- α-Al2O3, Na_Al center, charge 0, spin 1, about C1 symmetry: r2SCAN on HSE06 geometries spin population summed over all Al atoms -0.03 electrons, spin population summed over all Na atoms 0.02 electrons, spin population summed over all O atoms 2.00 electrons
- wurtzite AlN, Pt_Al center, charge -1, spin 1, about Cs symmetry: r2SCAN on HSE06 geometries spin population summed over all Al atoms 0.10 electrons, spin population summed over all N atoms 0.80 electrons, spin population summed over all Pt atoms 1.09 electrons